[PBEsol on HSE06 geometries] wurtzite ZnO (P63mc), Ir on Zn's site, charge 0, spin 3/2, about C3v symmetry, nucleus: Zn with 4 O at 1.97 Å, 3.31 Å from the atom with the most spin, mean of 3 alike: quadrupole coupling constant of ⁶⁷Zn = 4.00 MHz, local spin population from Voronoi analysis = 0.008 electrons
[optB88-vdW//rev-vdW-DF2] BH2N(C(CH3)(NCH3))(CH3)* → BHN(C(CH3)(NCH3))(CH3)* + H* on the Ni(111) surface (remark: the same calculation in rev-vdW-DF2 missed its lab check; a lower, chelated state may have been missed): activation barrier relative to the adsorbed reactant = 0.24 eV
[DFT-PBEsol] AlN(10-10), with one OH on each top Al and one H on each top N, band of the umbrella of CH3 bonded to N (6 modes per cell) at the reacting site after the step O-H* + Hf(NMe2)4 → O-Hf(NMe2)3* + HNMe2, 0.9 nm² cell (remark: the product may have lower forms): harmonic vibrational frequency (intensity-weighted average) = 1373 cm^-1
[optB88-vdW//rev-vdW-DF2] CH3F(ads) → CH3(ads) + F(ads) on Al/Cu-terminated η2-CuAl(001) in the b < c < a axis setting (remark: the same calculation in rev-vdW-DF2 missed its lab check): activation barrier relative to the adsorbed reactant = 0.33 eV, transition-state energy referenced to the vapor-phase reactant = -0.10 eV
[rev-vdW-DF2//r2SCAN+rVV10] clean InAs(001)-β2(2×4), reaction Ga(C2H5)3(g) → Ga(C2H5)2* + C2H5* (dissociative adsorption) at the two atoms of one dimer (bare As and bare As), the dimer is a top one, 2.96 nm² cell (remark: r2SCAN+rVV10 missed its lab check on barriers): activation barrier from the adsorbed state = 1.06 eV, ETS relative to separated reactants = 0.26 eV, reverse reaction barrier = 1.68 eV, max(Ej − Ei) over all states i and later states j of the reaction path = 1.06 eV
[DFT-HSE06] Ge, arsenic-vacancy complex, at the measured lattice, charge -2, spin 1/2, about Cs symmetry, nucleus: Ge with 4 Ge at 2.46 to 2.53 Å, 2.53 Å from the atom with the most spin, mean of 2 alike (remark: probably depends on the cell's size; sensitive to the k-mesh): local spin population from Voronoi analysis = 0.068 electrons, s contribution to the site's PAW-sphere spin magnetisation = 0.008 electrons, Np↑ − Np↓ in the atom's PAW sphere = 0.032 electrons, d-orbital spin population in the atom's PAW sphere = 0.002 electrons
[HSE06 on r2SCAN geometries] amorphous Ga-Zn oxide (Ga:Zn = 1:2), O atom (bonded to 1 Ga and 3 Zn; 2.83 Å from the defect) at an O vacancy holding one H (charge -1; as H on metal; the missing O was bonded to 1 Ga and 2 Zn; nearest metals Zn at 1.4 Å, Ga at 1.6 Å, Zn at 2.3 Å, Zn at 3.2 Å and Zn at 3.3 Å) (remark: such values missed their lab check; a learned potential made the glass; metals trap two of the electrons, and in HSE06 such forms are almost never as stable as charge +1): ¹⁷O quadrupolar coupling constant C_Q = -2.59 MHz
[r2SCAN+rVV10] hydroxylated monoclinic ZrO2(-111), with 4.5 bridging OH per nm², surface Zr atom (bonded to 6 O, and to Cl of the adsorbate; 1.5 Å below the adsorbate-free surface's top heavy atom) beside intact adsorbed SiH2Cl2, coverage 0.75 per nm² (remark: at best metastable, as a reacted form is lower; a bond of the surface opens): min. Zr-O bond distance = 2.04 Å, maximum bond distance r_max(Zr–O) = 2.32 Å, substrate–adsorbate bond distance d(Zr–Cl) = 2.83 Å
[LAK on r2SCAN geometries] amorphous mixed oxide of indium, gallium and zinc in the atomic proportions 2:3:1, Zn atom (bonded to 4 O; 3.56 Å from the defect) at an O vacancy with one H 2.0 Å away (charge -1; as H on metal; the missing O was bonded to 1 In and 2 Ga; the metals nearest to the vacant site are In at 1.5 Å, Ga at 2.0 Å, Ga at 2.6 Å, Zn at 3.3 Å and Ga at 3.4 Å) (remark: such values missed their lab check; a learned potential made the glass; it may ionize in a larger cell; metals trap two of the electrons, and in HSE06 such forms are almost never as stable as charge +1): ⁶⁷Zn quadrupolar coupling constant C_Q = -24.2 MHz
[DFT-r2SCAN] Ga2Se2Te quintuple layer of α-In2Se3 type (Te-Ga-Se-Ga-Se from the top), the polar form is the one with its fourfold metal below, in a form with both metals fourfold, on its own relaxed lattice (remark: not checked against measurements; the gap closes away from the polar form, so it's sensitive to the k-mesh): total-energy difference E − E(polar) = -67.61 meV per 5-atom cell
[binary-encounter-Bethe (BEB) theory on G0W0 levels//ωB97X-D3(BJ)] gaseous ZrH2F2, name: difluorodihydridozirconium (remark: not checked against measurements): electron collisional ionisation rate coefficient in a Maxwellian plasma with kT_e = 2 eV = 1.2e-16 m³/s, electron collisional ionisation rate coefficient in a Maxwellian plasma with kT_e = 3 eV = 1.1e-15 m³/s, electron collisional ionisation rate coefficient in a Maxwellian plasma with kT_e = 5 eV = 8.4e-15 m³/s, electron collisional ionisation rate coefficient in a Maxwellian plasma with kT_e = 10 eV = 4.7e-14 m³/s
[LC-ωPBE-D3(BJ)/SMD//B3LYP-D4] aqueous cleavage of the Ge-O bond of GeH(GeH3)2-OH (a cluster model of germanium) by OH⁻, explicit solvation by 3 further H2O, 1 mol dm⁻³ etchant, by an associative mechanism (remark: this method missed its lab check): ΔG‡(25 °C, largest rise from reactants or any earlier minimum) = 40.3 kJ/mol, lg(k/s⁻¹) per bond from Eyring theory at 25 °C and c(etchant) = 1 mol/L = 5.7
[PBEsol on r2SCAN+rVV10 geometries] freestanding (111)-oriented Hf0.5Zr0.5O2 thin film 5 cation layers thick, cut from the ferroelectric orthorhombic Pca2_1 phase, P along c, Hf and Zr in alternate planes, 1 O²⁻ transferred from the negative polar surface to the positive polar surface per 45 Å² cell (remark: not checked against measurements): E_vac at the face with positive polarisation charge referenced to E_vac at the face with negative polarisation charge = 0.25 eV
[harmonic transition-state theory on rev-vdW-DF2] elementary step Si3H8* → SiH3SiH2SiH2* + H* on the F-precovered (10.1 per nm²) Si-terminated RhSi(011) surface of MnP type, axes b < a < c, 1.58 nm² surface supercell (remark: this method missed its lab check on clean surfaces' barriers; the surface itself rearranges; the layer rearranges into a lower form than its reference; the layer has a lower arrangement that the search missed; counts from the reactant's rearranged layer; may include a further rebuilding of the surface; a lower path, on which other bonds change too, may exist; the barrier may be too low, as DFT didn't follow the whole path; DFT didn't follow the whole path): base-10 logarithm of the forward reaction rate constant in s⁻¹ at 200 °C = 10.6, base-10 logarithm of the forward reaction rate constant in s⁻¹ at 300 °C = 11.0, base-10 logarithm of the forward reaction rate constant in s⁻¹ at 400 °C = 11.2
[LAK on r2SCAN geometries] P-doped ZnTe (F-43m, 2.8×10²⁰ cm⁻³, 1.56% of Te sites substituted), periodic doping, neutral charge state, lattice vectors held at pristine r2SCAN+rVV10 values, SOC off (remark: not checked against measurements): VBM energy of the doped crystal relative to the pristine VBM, after alignment at the host cores = 0.028 eV, fraction of spectral weight preserved at the valence band edge = 98 %, P contribution to the valence band maximum = 1.9 %, ΔEC on doping (host-core aligned) = 0.006 eV, unfolded weight at the conduction band edge Ec = 99 %, P character of the CBM = 0.8 %
[G0W0@ωB97X-D3(BJ)//ωB97X-D3(BJ)] gaseous C2HF, name: fluoroacetylene: vertical ionization energy from occupied level 1 (counted from the HOMO, degenerate levels as one) = 11.4 eV, vertical ionization energy from occupied level 2 (counted from the HOMO, degenerate levels as one) = 18.3 eV, vertical ionization energy from occupied level 3 (counted from the HOMO, degenerate levels as one) = 18.3 eV
[ωB97X-D3(BJ)] the transition state of the gas-phase ligand exchange Ti(CH3)Cl3 + AlH(CH3)2 → TiHCl3 + Al(CH3)3, singlet path, step 1 of 2: Al–C distance (bond formed in the reaction) = 2.56 Å, aluminum-carbon bond order from Mayer analysis for the bond that the reaction forms = 0.19
[DFT-HSE06] O-vacancy defect in a-In-Ga-Zn-O of metal composition In:Ga:Zn = 1:1:4 (atomic), O site surrounded by 1 × In, 1 × Ga and 1 × Zn, average of 4 such sites (remark: a learned potential made the glass; not checked against measurements; the RPA puts such levels lower in energy; some of its traps are shallow in r2SCAN, and may ionise in a larger cell): EC − ε(+2/0) after any downhill hop in each charge state = -0.12 eV
[LAK on r2SCAN geometries] amorphous In-Ga-Zn oxide (In:Ga:Zn = 1:3:6), Ga atom (bonded to 4 O; 3.59 Å from the defect) at an O vacancy (charge 0; the missing O was bonded to 4 Zn; nearest metals Zn at 1.6 Å, Zn at 1.8 Å, Zn at 1.8 Å, Zn at 2.9 Å and Zn at 3.1 Å) (remark: such values missed their lab check; a learned potential made the glass): ⁷¹Ga C_Q = 16.6 MHz
[HSE06 + one-dimensional multiphonon theory] 4H-SiC (P63mc), Si on C's site next to interstitial O, on the hexagonal site of C, net spin 0 μB at charge +2 and 1 μB at charge +1, in a metastable form at charge +1 (remark: one charge is never the lowest (negative U); depends on where the coupling is taken; such values missed their lab check badly, and real capture can be far faster): hole-capture cross section of the +1 charge state at room temperature, direct multiphonon process = 7.8e-18 cm², hole-capture cross section of the +1 charge state at 150 K, direct multiphonon process = 9.1e-19 cm², hole-capture cross section of the +1 charge state at 450 K, direct multiphonon process = 2.5e-17 cm², Cp (300 K, direct multiphonon capture, defect charge q = +1 before capture) = 7.2e-11 cm³/s, Ea(σp) near 300 K, q = +1 before capture = 0.08 eV
[r2SCAN+rVV10 on rev-vdW-DF2 geometries] pristine Ta(110), ordered monolayer of the sulfonic acid C6H6O3S (R-SO3H → RSO3* + ½ H2, R = phenyl), 2-molecule cell, 3.72 molecules/nm² (remark: this kind of calculation missed its lab check; such changes were mostly too negative; a ring has leant over, and binds through its carbons): work function shift ΔΦ on coating = -0.20 eV
[rev-vdW-DF2] the reaction HCOOH* + O* → HCOO* + OH* on Mo(110) precovered with 6.2 O per nm², 1.12 nm² cell (remark: not checked against measurements): energy of reaction with all species adsorbed separately = -0.27 eV
[r2SCAN-D4/SMD//B3LYP-D4] Si–Si oxidation by HO2⁻(aq) in silicon modeled as the SiH(SiH3)2-SiH3 cluster, no additional explicit water molecules, 1 M etchant, stepwise oxidation (remark: this method missed its lab check; the change with temperature is unreliable; with so few waters the barrier may be far off): lg(k/s⁻¹) per bond from Eyring theory at 80 °C and c(etchant) = 1 mol/L = 8.8
[transition-state theory with Eckart tunneling on PBE0-D3(BJ)//ωB97X-D3(BJ)] the gas-phase protolysis SiCl3F + HF → SiCl2F2 + HCl (remark: the same calculation in ωB97M-V missed its lab check on rates): log10 k_HPL at 100 °C (k in cm³/molecule/s) = -28.8, log10 k_HPL at 200 °C (k in cm³/molecule/s) = -25.5, log10 k_HPL at 300 °C (k in cm³/molecule/s) = -23.3, log10 k_HPL at 400 °C (k in cm³/molecule/s) = -21.7
[ωB97M-V/SMD//B3LYP-D4] aqueous acid attack by H3O⁺ on cluster-modeled InAs (In(OH)2(H2O)-AsH2) with hydrolytic In-As bond rupture, 4 additional explicit water molecules, 1 M etchant, hydrolysis (remark: this method missed its lab check; includes the metal's uptake of water; the metal may hold too few waters): electronic energy of the entrance-channel complex relative to the separated-reactant asymptote = -125.5 kJ/mol, electronic energy of the first transition state relative to the separated reactants (3 H transfers) = -9.9 kJ/mol, electronic energy of the intermediate relative to the separated reactants (with the bond whole and no new group other than water on the metal) = -73.9 kJ/mol, electronic energy of the indium–arsenic bond cleavage transition state (TS2) referenced to the infinitely separated reactants = -50.3 kJ/mol, E_elec(PC) rel. to isolated reactants = -66.9 kJ/mol
[DFT-HSE06] diamond (C), complex formed by substitutional beryllium and substitutional silicon, charge -1, spin 1/2, about C3v symmetry, nucleus: Be with 3 C at 1.61 Å and 1 Si at 1.86 Å, part of the defect, 1.86 Å from the atom with the most spin: ⁹Be hyperfine tensor principal value of least absolute size = -12.8 MHz, ⁹Be hyperfine eigenvalue with the intermediate magnitude = -12.8 MHz, principal ⁹Be hyperfine coupling largest in magnitude = -29.3 MHz
[DFT-r2SCAN] amorphous mixed oxide of indium, gallium and zinc in the atomic proportions 1:1:2, In atom (bonded to 6 O; 3.15 Å from the defect) at an O vacancy with one H 3.1 Å away (charge -1; as H on metal; the missing O was bonded to 1 In, 1 Ga and 2 Zn; the metals nearest to the vacant site are In at 1.7 Å, In at 2.1 Å, Zn at 2.2 Å, Ga at 2.7 Å and Zn at 3.2 Å) (remark: not checked against measurements; a learned potential made the glass; metals trap two of the electrons, and in HSE06 such forms are almost never as stable as charge +1; includes a lasting rearrangement of the glass; without the cell's charged background, about 0.2 eV higher per unit of positive charge; with the core hole its sign may differ): initial-state In 1s core-level binding energy shift relative to the In average in the defect-free film = 0.24 eV, defect-induced initial-state shift in the In 1s binding energy of the same atom = 0.41 eV
[DLPNO-CCSD(T)/CBS//B3LYP-D4 plus ωB97M-V/SMD solvation with no outer waters] [Rh(H2O)6]^3+ + C2H2N3^- <=> [Rh(C2H3N3)(OH)(H2O)4]^2+ + H2O (aqueous), ligand, in any protonation state: 1,2,4-triazole (remark: the same calculation in ωB97M-V/SMD missed its lab check; the method's mean absolute error on like measurements is 9.5 log units): binding constant expressed as log10 K at 25 °C = 30.1
[r2SCAN ΔSCF on HSE06 geometries] a-HfO2/a-SiO2 stack, O atom (bonded to 2 Si at 1.67 to 1.68 Å and 1 Hf at 2.38 Å; 2.6 Å from the defect's centre; 1.5 Å into the amorphous SiO2 from the interface) at interstitial H (charge -1; 1.8 Å into the amorphous SiO2 from the interface) in a stack (remark: atoms' shifts narrowly missed their lab check; one small model of the interface; includes this model's interface dipole): ΔBE(O 1s) vs. the interior mean of defect-free amorphous HfO2 = 1.60 eV
[transition-state theory on RPBE//r2SCAN+rVV10] α-quartz SiO2(10-10) with 7.6 vicinal silanol groups per nm², reaction O-H* + InMe3 → O-InMe2* + CH4 (first ligand exchange), surface cell area 1.31 nm² (remark: r2SCAN+rVV10 missed its lab check on barriers): log10 of the reaction rate per free site in s⁻¹ from the gas at 1 Torr and 100 °C = -8.4, log10 of the reaction rate per free site in s⁻¹ from the gas at 1 Torr and 200 °C = -6.7, log10 of the reaction rate per free site in s⁻¹ from the gas at 1 Torr and 300 °C = -5.6, log10 of the reaction rate per free site in s⁻¹ from the gas at 1 Torr and 400 °C = -4.8
[ωB97M-V/SMD//B3LYP-D4] HF2⁻-induced splitting of the Ti–O bond in a water-solvated titanium silicate cluster (Ti(OH)3-OSi(OH)3), 1 M etchant, 3 more waters treated explicitly, bond from the metal to the incoming group forms first (remark: this method missed its lab check; includes the metal's uptake of water; the metal may hold too few waters; forms with a further bridge, which can be much lower, were left out): G(INT3) − G(separated reactants) at 25 °C with the bond intact and a new non-water group bound to the metal = -42.5 kJ/mol, G_rel of the 4th TS (Ti–O bond-breaking step, 25 °C, separated reactants as reference) = -34.6 kJ/mol, Gibbs free energy of the product complex relative to the separated reactants at 25 °C = -44.4 kJ/mol
[DFT-r2SCAN] CuAu-I ordered In0.5Ga0.5As, palladium substitutional on gallium, In and Ga in alternate (001) planes (the real alloy is mostly random), charge +1, atom: Pd with 4 As at 2.41 to 2.47 Å, part of the defect: ground-state q_Bader(Pd) = -0.10 e